Simulation summary

a 6-atom Al cluster on bare TiC(100), lowest heaped or upright form by r²SCAN+rVV10 => minimum Al–Al distance within the cluster 2.52 Å, shortest bond length to surface C 1.97 Å, net Hirshfeld spin moment of the cluster 0.0 Bohr magnetons, cluster–substrate binding energy excluding the relaxation of the detached cluster (positive = bound) 10.48 eV